formula  symmetry  case  theory  remark  result
tetragonal Mg-Sc-Zn compound Mg<sub>2</sub>ScZn  P4mm  -  DFT-r2SCAN  -  resistivity from phonons at 300 K (in the basal plane) 16.36 μΩ cm; resistivity from phonons at 300 K (along c) 19.51 μΩ cm; electron-phonon coupling constant λ 0.325; electrons' mean free path at 300 K 7.678 nm
tetragonal Ir-Ag compound Ir<sub>2</sub>Ag  I4/mmm  -  DFT-r2SCAN  -  resistivity from phonons at 300 K (in the basal plane) 10.26 μΩ cm; resistivity from phonons at 300 K (along c) 14.77 μΩ cm; electron-phonon coupling constant λ 0.261; electrons' mean free path at 300 K 10.69 nm
tetragonal AgO (silver oxide)  P4<sub>2</sub>/mmc  -  DFT-PBEsol  -  resistivity from phonons at 300 K (in the basal plane) 95.46 μΩ cm; resistivity from phonons at 300 K (along c) 56.56 μΩ cm; electron-phonon coupling constant λ 0.759; electrons' mean free path at 300 K 2.329 nm
tetragonal AlInCu<sub>2</sub>Ni<sub>2</sub>Ti<sub>2</sub>  P-4m2  on the lattice of Ti2Pt2Cu2InAl  DFT-r2SCAN  -  resistivity from phonons at 300 K (in the basal plane) 49.62 μΩ cm; resistivity from phonons at 300 K (along c) 63.52 μΩ cm; electron-phonon coupling constant λ 0.375; electrons' mean free path at 300 K 3.784 nm
hexagonal HfTi<sub>2</sub>B<sub>6</sub> (hafnium titanium boride)  P6/mmm  -  DFT-r2SCAN  -  resistivity from phonons at 300 K (in the basal plane) 5.984 μΩ cm; resistivity from phonons at 300 K (along c) 7.465 μΩ cm; electron-phonon coupling constant λ 0.118; electrons' mean free path at 300 K 37.76 nm
trigonal Ti<sub>2</sub>Hf<sub>2</sub>CN<sub>3</sub>  P3m1  -  DFT-r2SCAN  -  resistivity from phonons at 300 K (in the basal plane) 47.23 μΩ cm; resistivity from phonons at 300 K (along c) 19.54 μΩ cm; electron-phonon coupling constant λ 0.582; electrons' mean free path at 300 K 4.810 nm
tetragonal Pt-Pd-Ag-Ga compound PtPdAgGa  P4mm  -  DFT-r2SCAN  -  resistivity from phonons at 300 K (in the basal plane) 5.325 μΩ cm; resistivity from phonons at 300 K (along c) 4.086 μΩ cm; electron-phonon coupling constant λ 0.196; electrons' mean free path at 300 K 26.63 nm
hexagonal Sc-Ir-Ga-Al compound Sc<sub>3</sub>IrGa<sub>2</sub>Al<sub>3</sub>  P-62m  -  DFT-r2SCAN  -  resistivity from phonons at 300 K (in the basal plane) 29.72 μΩ cm; resistivity from phonons at 300 K (along c) 22.52 μΩ cm; electron-phonon coupling constant λ 0.240; electrons' mean free path at 300 K 10.33 nm
rhombohedral Hf<sub>2</sub>TiN<sub>2</sub> (hafnium titanium nitride)  R3m  on the lattice of Hf2ZrN2  DFT-PBEsol  -  resistivity from phonons at 300 K (in the basal plane) 150.1 μΩ cm; resistivity from phonons at 300 K (along c) 153.6 μΩ cm; electron-phonon coupling constant λ 1.136; electrons' mean free path at 300 K 1.519 nm
tetragonal V-In compound V<sub>2</sub>In  I4/mmm  -1.5% uniaxial strain along [001]  DFT-PBEsol  -  resistivity from phonons at 300 K (in the basal plane) 11.64 μΩ cm; resistivity from phonons at 300 K (along c) 74.01 μΩ cm; electron-phonon coupling constant λ 0.253; electrons' mean free path at 300 K 7.505 nm
tetragonal Ti-Ta-Zr-Al compound TiTaZrAl<sub>5</sub>  P4/mmm  -  DFT-r2SCAN  -  resistivity from phonons at 300 K (in the basal plane) 14.88 μΩ cm; resistivity from phonons at 300 K (along c) 31.61 μΩ cm; electron-phonon coupling constant λ 0.201; electrons' mean free path at 300 K 11.32 nm
rhombohedral Mg<sub>2</sub>Ni<sub>3</sub>As (magnesium nickel arsenide)  R-3m  -  DFT-r2SCAN  -  resistivity from phonons at 300 K (in the basal plane) 24.83 μΩ cm; resistivity from phonons at 300 K (along c) 7.633 μΩ cm; electron-phonon coupling constant λ 0.285; electrons' mean free path at 300 K 8.323 nm
rhombohedral Sc<sub>3</sub>S<sub>2</sub> (scandium sulfide)  R-3m  +1.2% uniaxial strain along [0001]  DFT-r2SCAN  -  resistivity from phonons at 300 K (in the basal plane) 105.3 μΩ cm; resistivity from phonons at 300 K (along c) 67.03 μΩ cm; electron-phonon coupling constant λ 0.440; electrons' mean free path at 300 K 2.827 nm
tetragonal Y-Ir-Pd compound Y<sub>3</sub>Ir<sub>2</sub>Pd  P4/mmm  -  DFT-r2SCAN  doubtful  resistivity from phonons at 300 K (in the basal plane) 13.50 μΩ cm; electron-phonon coupling constant λ 0.207
Zr4RuPd  P4/mmm  -  DFT-r2SCAN  -  resistivity from phonons at 300 K (in the basal plane) 27.18 μΩ cm; resistivity from phonons at 300 K (along c) 54.77 μΩ cm; electron-phonon coupling constant λ 0.591; electrons' mean free path at 300 K 5.034 nm
rhombohedral Cu-Al compound CuAl<sub>4</sub>  R-3m  -  DFT-r2SCAN  -  resistivity from phonons at 300 K (in the basal plane) 4.846 μΩ cm; resistivity from phonons at 300 K (along c) 5.548 μΩ cm; electron-phonon coupling constant λ 0.391; electrons' mean free path at 300 K 17.69 nm